DFT results

Crystal; Case; Method; Remark; Result
the aqueous cleavage of the In-As bond of In(OH)2(H2O)-AsH2 (a cluster model of InAs) by HF; 6 further explicit waters, etchant at 1 mol/L, a path on which the metal first binds the new group; ωB97M-V/SMD//B3LYP-D4; "this method missed its lab check; the change with temperature is unreliable; the metal has fewer neighbors than in many solids, so may react far more easily than its film; the metal may hold too few waters; ωB97M-V's barriers on metals are below measured ones"; "Gibbs free energy of activation ΔG‡ at 80 °C for the greatest climb from the reactants or any previously reached minimum (whether or not on the path) 93.2 kJ mol⁻¹; log10(k_Eyring/s⁻¹) per bond at 80 °C with 1 mol/L etchant -0.9"
the aqueous oxidation of the Si-Si bond of Si(OH)3-Si(OH)3 (a cluster model of silicon) by HO2⁻; 3 further explicit waters, etchant at 1 mol/L, multistep oxidation; ωB97M-V/SMD//B3LYP-D4; "this method missed its lab check; the change with temperature is unreliable"; "Gibbs energy of activation at 80 °C taken as the largest increase from the reactants or any preceding minimum 24.7 kJ mol⁻¹; log10(k_Eyring/s⁻¹) per bond at 80 °C with 1 mol/L etchant 9.2"
aqueous cleavage of the Si-Ge bond of SiH-Ge at a corner of a ten-atom cage cut from silicon and capped with H, as on a (111) face, with Si elsewhere (a cluster model of SiGe) by F⁻; 3 further explicit waters, etchant at 1 mol/L, associative path; ωB97M-V/SMD//B3LYP-D4; "this method missed its lab check; the change with temperature is unreliable; ωB97M-V's barriers for Ge and SiGe are far above those from measured etch rates"; "Gibbs energy of activation at 80 °C taken as the largest increase from the reactants or any preceding minimum 102.6 kJ mol⁻¹; log10(k_Eyring/s⁻¹) per bond at 80 °C with 1 mol/L etchant -2.3"
wet-etch step in which H3PO4 in water breaks the Si-O bond of the SiO2 cluster model Si(OH)2F-OSiH3; 2 further explicit waters, etchant at 1 mol/L, associative path; ωB97M-V/SMD//B3LYP-D4; "this method missed its lab check; the change with temperature is unreliable"; "Gibbs energy of activation at 80 °C taken as the largest increase from the reactants or any preceding minimum 67.2 kJ mol⁻¹; log10(k_Eyring/s⁻¹) per bond at 80 °C with 1 mol/L etchant 2.9; Gibbs energy of activation at 160 °C taken as the largest increase from the reactants or any preceding minimum 84.2 kJ mol⁻¹; log10(k_Eyring/s⁻¹) per bond at 160 °C with 1 mol/L etchant 2.8"